PBE predicts that hcp palladium [P63/mmc] has a DOS within ~0.2 eV of EF of 2.298 states/eV per atom and an average vF of 2.493 10⁵ m/s.